DFT results

| crystal | space group | functional | remark | magnetic moment per atom [μ_B/atom] |
|---|---|---|---|---|
| Zn2SiTe4 | I-42m | HSE06 | - | 0.00 |
| TlTbSe2 | R-3m | rev-vdW-DF2 | 4f moments left out | 0.00 |
| Li4Hf2Si3O12 | R-3c | r2SCAN | - | 0.00 |
| Na2AgSc3Se6 | P-31m | r2SCAN+rVV10 | - | 0.00 |
| Ag₂ZnSnTe₂S₂ | No. 42 | r2SCAN+rVV10 | - | 0.00 |
| BaCu₄Al₈ | No. 139 | r2SCAN+rVV10 | - | 0.00 |
| CaY₄O₆ | No. 63 | r2SCAN | - | 0.00 |
| YSi₃ | No. 139 | r2SCAN | - | 0.00 |
| BaMg₃Cd₈Te₁₂ | No. 1 | HSEsol | - | 0.00 |
| Zr₂TaCo₂ | No. 71 | revTPSS | - | 0.00 |
| Rb₃BiBr₆ | No. 62 | r2SCAN+rVV10 | - | 0.00 |
| AgHg₂InTe₄ | No. 121 | PBEsol | - | 0.00 |
| LaAuS₂ | No. 58 | r2SCAN | - | 0.00 |
| Ba₃Pt₄Bi₄ | No. 12 | r2SCAN | - | 0.00 |
| Ca₁₂Fe₄Al₄Zr₇GeSi₄O₄₈ | No. 1 | r2SCAN+U | - | 0.00 |
| HgAu₂SnTe₃S | No. 8 | r2SCAN+rVV10 | - | 0.00 |